Simulation summary

Within DFT-PBEsol, VCoGe (space group Pnma, No. 62) (-1.6% biaxial strain in the (001) plane) is found to have an energy difference ΔE with respect to the unstrained lattice of 6.975 meV atom⁻¹ and a mean in-plane stress σ_∥ (positive = tensile) of -5.561 GPa.
Ti2Tl3 (space group Fdd2, No. 43) (+2.4% shear strain between [001] and [010]) was studied in SevenNet-l3i5 (machine-learned potential), where its energy difference ΔE with respect to the unstrained lattice equals 0.605 meV atom⁻¹ and its shear stress σ_s equals 0.367 GPa.
Within DFT-PBEsol, W3CrO12 (space group Cm, No. 8) (+3% biaxial strain in the (001) plane) is found to have an energy difference ΔE with respect to the unstrained lattice of 11.42 meV atom⁻¹ and a mean in-plane stress σ_∥ (positive = tensile) of 5.004 GPa.
Within DFT-PBEsol, CrCo3S4 (space group P-43m) (+2% biaxial strain in the (001) plane, other dimensions held) is found to have an energy difference ΔE with respect to the unstrained lattice of 6.773 meV atom⁻¹ and a mean in-plane stress σ_∥ (positive = tensile) of 3.401 GPa.
Within SevenNet-0 (machine-learned potential), ordered Zr0.5Ti1.5Ge (space group Fmm2, No. 42) (+2.4% uniaxial strain along [100]) is found to have an energy difference ΔE with respect to the unstrained lattice of 3.113 meV atom⁻¹ and a longitudinal stress in uniaxial tension (+) or compression (−) of 2.277 GPa.
Sc5CoGa4 (space group P4/mmm, No. 123) (-3% biaxial strain in the (001) plane) was studied in SevenNet-0 (machine-learned potential), where its energy difference ΔE with respect to the unstrained lattice equals 2.393 meV atom⁻¹ and its mean in-plane stress σ_∥ (positive = tensile) equals -0.684 GPa.
Within DFT-PBEsol, K4CdCl6 (potassium hexachlorocadmate) (space group R-3c, No. 167) (+1.5% biaxial strain in the (0001) plane) is found to have an energy difference ΔE with respect to the unstrained lattice of 1.032 meV atom⁻¹ and a mean in-plane stress σ_∥ (positive = tensile) of 0.492 GPa.
Sb2S7 (space group P-1, No. 2) (-1% biaxial strain in the (001) plane) was studied in rev-vdW-DF2, where its energy difference ΔE with respect to the unstrained lattice equals 0.730 meV atom⁻¹ and its mean in-plane stress σ_∥ (positive = tensile) equals -0.404 GPa.
AgCu (space group P4/mmm) (-2.25% uniaxial strain along [110]) was studied in EAM (force field), where its energy difference ΔE with respect to the unstrained lattice equals 1.355 meV atom⁻¹ and its longitudinal stress in uniaxial tension (+) or compression (−) equals -1.250 GPa.
antiperovskite Sr3SnO (-2% biaxial strain in the (001) plane) was studied in TPSS, where its energy difference ΔE with respect to the unstrained lattice equals 7.335 meV atom⁻¹ and its mean in-plane stress σ_∥ (positive = tensile) equals -2.220 GPa.
montroydite (mercuric oxide) (-2.4% biaxial strain in the (010) plane) was studied in r2SCAN+D3(BJ), where its energy difference ΔE with respect to the unstrained lattice equals 9.085 meV atom⁻¹ and its mean in-plane stress σ_∥ (positive = tensile) equals -3.903 GPa.
Ca2Ir3As4 (space group P4mm) (+0.75% uniaxial strain along [001]) was studied in TM, where its energy difference ΔE with respect to the unstrained lattice equals 0.375 meV atom⁻¹ and its longitudinal stress in uniaxial tension (+) or compression (−) equals 0.824 GPa.
Within DFT-PBEsol, Cd2SeTe (space group P3m1) (+1% biaxial strain in the (11-20) plane) is found to have an energy difference ΔE with respect to the unstrained lattice of 1.175 meV atom⁻¹ and a mean in-plane stress σ_∥ (positive = tensile) of 0.673 GPa.
Ti2SnPtS8 (space group P3m1, No. 156) (-2.4% biaxial strain in the (0001) plane) was studied in r2SCAN+rVV10, where its energy difference ΔE with respect to the unstrained lattice equals 14.75 meV atom⁻¹ and its mean in-plane stress σ_∥ (positive = tensile) equals -4.857 GPa.
BiNS2F6 (space group Cmmm, No. 65) (+1.5% shear strain between [100] and [010]) was studied in rev-vdW-DF2, where its energy difference ΔE with respect to the unstrained lattice equals 0.015 meV atom⁻¹ and its shear stress σ_s equals 0.022 GPa.
L21 TiCu2Al (+1.2% biaxial strain in the (111) plane) was studied in EAM (force field), where its energy difference ΔE with respect to the unstrained lattice equals 1.901 meV atom⁻¹ and its mean in-plane stress σ_∥ (positive = tensile) equals 1.699 GPa.
VCrPt6 (space group P4/mmm) (+1.5% biaxial strain in the (001) plane) was studied in BEEF-vdW (remark: doubtful), where its energy difference ΔE with respect to the unstrained lattice equals 5.461 meV atom⁻¹.
AuBe5-type UNi5 (+2% biaxial strain in the (001) plane) was studied in MACE-MPA-0 (machine-learned potential), where its energy difference ΔE with respect to the unstrained lattice equals 7.023 meV atom⁻¹ and its mean in-plane stress σ_∥ (positive = tensile) equals 4.256 GPa.
Within CHGNet 0.3.0 (machine-learned potential), Sc2Co3Ir3B4 (space group P6/mmm, No. 191) (+2.25% shear strain between [1-100] and [0001]) is found to have an energy difference ΔE with respect to the unstrained lattice of 1.014 meV atom⁻¹ and a shear stress σ_s of 1.261 GPa.
Within DFT-r2SCAN, In6GaBi (space group P4/mmm, No. 123) (+3% biaxial strain in the (100) plane) (remark: doubtful) is found to have an energy difference ΔE with respect to the unstrained lattice of 4.489 meV atom⁻¹.
Within DFT-r2SCAN, Pb2Sn3HgTe6 (space group C2/m, No. 12) (-1.6% uniaxial strain along [010]) (remark: doubtful) is found to have an energy difference ΔE with respect to the unstrained lattice of 1.417 meV atom⁻¹.
Within vdW-DF2, Pb3CdSSe3 (space group P4mm, No. 99) (+1% biaxial strain in the (001) plane, other dimensions held) is found to have an energy difference ΔE with respect to the unstrained lattice of 1.793 meV atom⁻¹ and a mean in-plane stress σ_∥ (positive = tensile) of 0.971 GPa.
Within SevenNet-l3i5 (machine-learned potential), Mo2Ga2C (space group P6_3/mmc, No. 194) (+1.6% uniaxial strain along [0001]) is found to have an energy difference ΔE with respect to the unstrained lattice of 1.829 meV atom⁻¹ and a longitudinal stress in uniaxial tension (+) or compression (−) of 2.408 GPa.
Within r2SCAN+D3(BJ), SnPt3S3Se5 (space group Pm) (+2% biaxial strain in the (001) plane) is found to have an energy difference ΔE with respect to the unstrained lattice of 8.878 meV atom⁻¹ and a mean in-plane stress σ_∥ (positive = tensile) of 3.256 GPa.
Within CHGNet 0.3.0 (machine-learned potential), FeB-type zirconium monogermanide (-2.25% biaxial strain in the (001) plane) is found to have an energy difference ΔE with respect to the unstrained lattice of 9.464 meV atom⁻¹ and a mean in-plane stress σ_∥ (positive = tensile) of -4.215 GPa.
NaTaI6 (space group C2/m, No. 12) (+1% biaxial strain in the (010) plane) was studied in r2SCAN+D3(BJ), where its energy difference ΔE with respect to the unstrained lattice equals 0.778 meV atom⁻¹ and its mean in-plane stress σ_∥ (positive = tensile) equals 0.311 GPa.
Within PET-OMAD-S (machine-learned potential), Pt4CoCuAl6 (space group I4/mmm) (+0.5% biaxial strain in the (001) plane) is found to have an energy difference ΔE with respect to the unstrained lattice of 0.234 meV atom⁻¹ and a mean in-plane stress σ_∥ (positive = tensile) of 0.577 GPa.
Hf2Zr2S5Se3 (space group Pm) (+3% shear strain between [100] and [010]) was studied in PET-OMAD-S+D3(BJ) (machine-learned potential), where its energy difference ΔE with respect to the unstrained lattice equals 2.968 meV atom⁻¹ and its shear stress σ_s equals 1.512 GPa.
ScIn3AlN5 (space group Imm2, No. 44) (+3% biaxial strain in the (001) plane) was studied in DFT-r2SCAN, where its energy difference ΔE with respect to the unstrained lattice equals 10.18 meV atom⁻¹ and its mean in-plane stress σ_∥ (positive = tensile) equals 3.709 GPa.
Rb2PdH6 (space group Fm-3m, No. 225) (+1% biaxial strain in the (001) plane) was studied in LDA+SOC, where its energy difference ΔE with respect to the unstrained lattice equals 0.277 meV atom⁻¹ and its mean in-plane stress σ_∥ (positive = tensile) equals 0.280 GPa.
Within MACE-MPA-0 (machine-learned potential), DyTi2InGa3 (space group Fmm2, No. 42) (+1.8% shear strain between [001] and [010]) is found to have an energy difference ΔE with respect to the unstrained lattice of 0.641 meV atom⁻¹ and a shear stress σ_s of 0.613 GPa.
Within CHGNet 0.3.0+D3(BJ) (machine-learned potential), ScGaNb2O8 (space group P-1, No. 2) (+4.5% biaxial strain in the (010) plane, other dimensions held) is found to have an energy difference ΔE with respect to the unstrained lattice of 51.93 meV atom⁻¹ and a mean in-plane stress σ_∥ (positive = tensile) of 15.11 GPa.